Simulation summary

With RPBE//rev-vdW-DF2, we obtain for the reaction Ir(hfac)(CO)2* + O* → Ir(CF3C(O)CC(CF3)O)(CO)2* + OH* on Ir(211) precovered with 5.5 O per nm² (1.82 nm² cell, hfac: hexafluoroacetylacetonate) (remark: the layer rearranges into a higher form than its reference, and a lower one may exist; the search may have missed a lower arrangement of the layer) a ΔE‡ from the separately adsorbed reactants of 0.75 eV.